DFT results

formula & symmetry & system & method & remark & result \\
\hline
Al$_3$Ga$_2$NP$_4$ & P1 & - & DFT-HSE06 & - & mean nearest-neighbor distance d$_{NN}$(Ga) 2.192 Å \\
Ti$_3$Fe$_3$AsP$_2$ & P-62m & - & rSCAN & - & calculated VBM–CBM gap 0.00 eV \\
zirconium tantalum nitride ZrTaN$_3$ & Pnma & (0 0 1) face, 12.0 Å slab & PET-OMAD-S (machine-learned potential) & - & γ$_{surf}$ 3.14 J m-2 \\
chalcopyrite CuGaSe2 & I-42d & V substituting for Cu, 1 in 10 & DFT-r2SCAN & - & net magnetic moment of the simulation cell (spin only) 3.926 μB; maximum spin magnetic moment on a single atom 2.785 μB \\
In3Ga3P2As4 & P1 & Si substituting for As (site 3 of 4), 1 in 8 & MS0 & doubtful: it includes the strain energy of another functional's geometry & substitutional energy 1.63 eV \\
rubidium cobalt sulfide Rb$_2$CoS$_2$ & Ibam & cesium at the rubidium position ($\mathrm{Cs_{Rb}}$), substitution level 1/12 & DFT-r2SCAN & not the ground state & net magnetic moment of the simulation cell (spin only) 18 μB; maximum spin magnetic moment on a single atom 2.436 μB \\
La$_2$YNi$_2$B$_2$N$_3$ & I4/mmm & - & rMS-RPBEl & - & density of states within about 0.4 eV of the Fermi energy 0.398 states/eV per atom \\
HfZrTi$_6$Pd$_8$In$_4$Sb$_4$ & C2 & - & N12 & - & calculated VBM–CBM gap 0.37 eV \\
Ru-Co-Al compound RuCo$_2$Al & - & (110) surface slab, thickness ~8 Å, Ti replacing the outermost Al atoms & DFT-PBEsol & - & density of states within about 0.2 eV of the Fermi energy 0.742 states/eV per atom; spin polarization near E$_F$ -17.74 %; maximum spin magnetic moment on a single atom 1.479 μB \\
calcium palladium fluoride CaPdF$_4$ & I4/mcm & strontium at the calcium position ($\mathrm{Sr_{Ca}}$), substitution level 1/4 & DFT-HSE06 & - & calculated electronic gap between occupied and empty levels 3.432 eV \\
La-Y-Bi compound LaY$_5$Bi$_6$ & C2/m & (0 1 0) face, 20.0 Å slab & HISS & - & vacuum work function 4.00 eV \\
hafnium titanium niobium nitride HfTiNbN$_3$ & P3m1 & (11-20) face, 4.6 Å slab & DFT-r2SCAN & - & γ$_{surf}$ 2.76 J m-2 \\